Computed values

- CaMg2Cu (P4/nmm): r2SCAN magnitude of C_Q(Cu) 9.89 MHz, highest-frequency Cu NQR line 4.95 MHz
- Sr2CaPt2 (P4/mbm): r2SCAN magnitude of C_Q(Ca) 2.84 MHz, highest-frequency Ca NQR line 0.609 MHz
- MnPd8Bi2 (Immm): r2SCAN magnitude of C_Q(Bi) 191 MHz, highest-frequency Bi NQR line 31.0 MHz
- NiPdNbTe3 (P21/m): r²SCAN+rVV10 magnitude of C_Q(Pd) 53.5 MHz, highest-frequency Pd NQR line 15.9 MHz, zz component of the Nb electric-field-gradient tensor in its principal axis system 2.35 ×10²¹ V/m², EFG asymmetry parameter η at the Nb site 0.96, magnitude of C_Q(Nb) 18.2 MHz, highest-frequency Nb NQR line 2.79 MHz
- LaMg11Cu (C2/m): r2SCAN magnitude of C_Q(Cu) 7.59 MHz, highest-frequency Cu NQR line 3.82 MHz
- C13H11NOS (P21): r²SCAN+rVV10 magnitude of C_Q(N) 2.92 MHz, highest-frequency N NQR line 2.44 MHz, zz component of the S electric-field-gradient tensor in its principal axis system 15.8 ×10²¹ V/m², EFG asymmetry parameter η at the S site 0.41, magnitude of C_Q(S) 26.5 MHz, highest-frequency S NQR line 13.6 MHz
- LaNi4Zn8 (I4/mmm): r2SCAN magnitude of C_Q(Ni) 12.6 MHz, highest-frequency Ni NQR line 6.33 MHz
- LiBaSb (P63/mmc): r²SCAN+rVV10 magnitude of C_Q(Ba) 12.8 MHz, highest-frequency Ba NQR line 6.40 MHz, zz component of the Sb electric-field-gradient tensor in its principal axis system 1.16 ×10²¹ V/m², EFG asymmetry parameter η at the Sb site 0.00, magnitude of C_Q(Sb) 15.2 MHz, highest-frequency Sb NQR line 4.57 MHz
- Ca2Pd6Sn (P-3m1): r2SCAN magnitude of C_Q(Pd) 120 MHz, highest-frequency Pd NQR line 35.4 MHz, zz component of the Sn electric-field-gradient tensor in its principal axis system -13.3 ×10²¹ V/m², EFG asymmetry parameter η at the Sn site 0.00
- K3NaVCl6 (R-3c): r²SCAN+U+rVV10 magnitude of C_Q(Na) 1.49 MHz, highest-frequency Na NQR line 0.745 MHz, zz component of the V electric-field-gradient tensor in its principal axis system -0.128 ×10²¹ V/m², EFG asymmetry parameter η at the V site 0.00, magnitude of C_Q(V) 0.161 MHz, highest-frequency V NQR line 0.035 MHz
- YWMnSi2 (I-4m2): r2SCAN magnitude of C_Q(Mn) 37.0 MHz, highest-frequency Mn NQR line 11.1 MHz, zz component of the Si electric-field-gradient tensor in its principal axis system -2.10 ×10²¹ V/m², EFG asymmetry parameter η at the Si site 0.14
- EuNi2As2 (I4/mmm): r2SCAN magnitude of C_Q(Ni) 5.54 MHz, highest-frequency Ni NQR line 2.77 MHz, zz component of the As electric-field-gradient tensor in its principal axis system 15.4 ×10²¹ V/m², EFG asymmetry parameter η at the As site 0.00, magnitude of C_Q(As) 116 MHz, highest-frequency As NQR line 57.9 MHz